{"compound": "ordered Zn₀.₂₅Cd₀.₇₅Te", "space_group": "I4̄2m", "method": "r²SCAN", "energy of formation [eV per atom]": -0.56}
{"compound": "BiInSe₂", "space_group": "R3m", "method": "HSE06", "energy of formation [eV per atom]": -0.37}
{"compound": "Al₃Zn₂Y", "space_group": "P6/mmm", "method": "HSE06", "remark": "doubtful: it includes the strain energy of another functional's geometry", "energy of formation [eV per atom]": -0.25}
{"compound": "CaNa₂O₂", "space_group": "P3̄m1", "method": "GGA-PBEsol", "energy of formation [eV per atom]": -1.91}
{"compound": "Pt₃Se₂", "space_group": "R32", "method": "N12", "energy of formation [eV per atom]": -0.07}
{"compound": "Zn₃CdBe₃S₇", "space_group": "R3m", "method": "r²SCAN", "energy of formation [eV per atom]": -1.00}
{"compound": "Nb₃TaPN₃", "space_group": "Cm", "method": "HSE06", "energy of formation [eV per atom]": -1.03}
{"compound": "CuAuV₃", "space_group": "I4mm", "method": "LDA", "energy of formation [eV per atom]": -0.05}